## Ta (tantalum) in Im-3m, Au_Ta at the 1/2⟨111⟩ screw dislocation, Burgers vector 1/2⟨111⟩, line along ⟨111⟩, one defect per 8.5 Å of line
PBEsol results
remark: the same calculation in r2SCAN missed its lab check; only the best place tried, as it's hardly bound or is repelled
binding energy to the dislocation (positive if they attract): -0.10 eV

## AlN (aluminum nitride) in P6_3mc, N-site C at a c-type TSD, Burgers vector [0001], line along [0001], lowest core structure found, one defect per 10.0 Å of line
r2SCAN results
remark: this method missed its lab check in Si
binding energy to the dislocation (positive if they attract, Fermi level 1.18 eV above the valence band): 3.87 eV
binding energy to the dislocation (positive if they attract, Fermi level 3.33 eV above the valence band): 1.54 eV

## Ge (germanium) in Fd-3m, manganese impurity on a germanium site at a pure-edge Lomer dislocation, Burgers vector 1/2⟨110⟩, line along ⟨110⟩, glide plane (001), core structure: 5/7 ring, one defect per 16.1 Å of line
HSE06 on r2SCAN geometries results
remark: the same calculation in r2SCAN missed its lab check in Si; an electronic state is unsure; the crystal between the cell's cores is strongly sheared
binding energy to the dislocation (positive if they attract, Fermi level 12% of the way up the gap, charge -2 at the core and 0 in the bulk): 1.30 eV
binding energy to the dislocation (positive if they attract, charge -2): 1.61 eV

## Si (silicon) in Fd-3m, Ni interstitial at the 90° Shockley partial dislocation, Burgers vector 1/6⟨112⟩, line along ⟨110⟩, glide plane (111), core structure: glide set, with the single-period reconstruction, one defect per 15.4 Å of line
dielectric-dependent r2SCAN hybrid on r2SCAN geometries results
remark: the same calculation in r2SCAN missed its lab check; the clean core has a lower form, which was corrected for
binding energy to the dislocation (positive if they attract, charge 0): 0.66 eV

## AlSb (aluminum antimonide) in F-43m, Ge substituting for Al at the Al core of a 30° Shockley partial, Burgers vector 1/6⟨112⟩, line along ⟨110⟩, glide plane (111), core structure: glide set, with its core atoms paired along the line, one defect per 17.5 Å of line
HSE06 on r2SCAN geometries results
remark: the same calculation in r2SCAN missed its lab check in Si; includes the potential of a charged line, which depends on the cell
binding energy to the dislocation (positive if they attract, Fermi level 0.28 eV above the valence band): 0.90 eV
binding energy to the dislocation (positive if they attract, Fermi level 1.35 eV above the valence band): 0.73 eV

## SiC in F-43m, Ta on Si's site at the C core of the 30° Shockley partial, Burgers vector 1/6⟨112⟩, line along ⟨110⟩, glide plane (111), core structure: glide set, with its core atoms paired along the line, one defect per 12.3 Å of line
HSE06 on r2SCAN geometries results
remark: the same calculation in r2SCAN missed its lab check in Si
binding energy to the dislocation (positive if they attract, Fermi level 0.53 eV above the valence band): 0.95 eV
binding energy to the dislocation (positive if they attract, Fermi level 2.23 eV above the valence band): 1.89 eV

## Au (gold) in Fm-3m, Au-site Si impurity at the 60° dislocation (b = 1/2⟨110⟩), Burgers vector 1/2⟨110⟩, line along ⟨110⟩, glide plane (111), one defect per 8.7 Å of line
r2SCAN on PBEsol geometries results
remark: this method missed its lab check in other metals
binding energy to the dislocation (positive if they attract): 0.32 eV

## Al (aluminum) in Fm-3m, iridium replacing aluminum at the pure edge (1/2)⟨110⟩ dislocation, Burgers vector 1/2⟨110⟩, line along ⟨112⟩, glide plane (111), one defect per 9.8 Å of line
RPBE on PBEsol geometries results
remark: the same calculation in r2SCAN missed its lab check
binding energy to the dislocation (positive if they attract): 0.29 eV